DFT results

[LDA] CBrAs (R3m), under biaxial strain of -0.5% in the (0001) plane: m_e* = 0.76 m0
[HSE06+D3] C18H16N2O4 (P-1), -1% biaxial strain in the (100) plane (remark: doubtful): m_e* = 3.07 m0
[PBEsol] CaMoS4 (I41/a): m_e* = 0.85 m0
[PBEsol] MgGa2O4 (Cmce): m_e* = 0.28 m0
[r2SCAN+D3(BJ)] Br3F (Cmc21), at 2 GPa: m_e* = 0.49 m0
[LDA] Ag2GeS3 (Cc), under biaxial strain of +1.5% in the (001) plane: m_e* = 0.08 m0
[r2SCAN+rVV10] stannite-type CuMn2InSe4 (I-42m): m_e* = 0.23 m0
[PBEsol] BaSr2CaS4 (Cmmm) (remark: doubtful): m_e* = 0.41 m0
[r2SCAN] Rb2PbCl4 (C2/m) (remark: doubtful): m_e* = 0.81 m0
[r2SCAN] defect chalcopyrite CdAl2Se4 (I-4), under biaxial strain of +1.6% in the (001) plane: m_e* = 0.21 m0
[r2SCAN] LiS (P63/mmc): m_e* = 0.54 m0
[r2SCAN+D3(BJ)-ATM] C14H14F2N2OZn (P-1): m_e* = 3.04 m0
[TASK] K2I3Br (C2/m) (remark: doubtful): m_e* = 1.47 m0
[EV93] Cs2TaSBr5 (I4mm) (remark: doubtful): m_e* = 1.73 m0
[rVV10] C18H4F4N4Se4 (P-1): m_e* = 2.75 m0
[mBJ] HfSi2O6 (C222), pressurized to 5 GPa (remark: doubtful): m_e* = 5.11 m0